[r2SCAN] (11-20) SrZn2N2 surface (P-3m1), 5.4 Å thick: CBM depth below vacuum = 3.09 eV
[r2SCAN] BeF2 (P6222), (10-11) surface, 6.6 Å film: CBM depth below vacuum = 2.14 eV
[PBEsol0] hexagonal La2O3 (P-3m1), (0001) surface, 18.6 Å film: CBM depth below vacuum = 0.81 eV; vs measured: La2O3 (P-3m1): electron affinity = 1.9 eV
[MS2] (001) ordered Hf0.5Ti0.5O2 surface (P2_1), 10.1 Å thick: CBM depth below vacuum = 1.61 eV
[PBE+D3(BJ)] 2H-stannic sulfide (P-3m1), isolated sheet, 4L: CBM depth below vacuum = 5.20 eV; vs measured: SnS2 (P-3m1): electron affinity = 4.2 eV
[HSE06@PBE] ordered In0.5Ga0.5Se (C2/m), isolated sheet, 3L: CBM depth below vacuum = 4.09 eV
[HSE06] BN (P-6m2), sheet, 4 layers (remark: doubtful): CBM depth below vacuum = 0.94 eV; vs measured: BN (cubic, F-43m): electron affinity = -0.3 eV
[r2SCAN+rVV10] WMoSe3Te (Pmn21), sheet, 2 layers (remark: doubtful): CBM depth below vacuum = 4.48 eV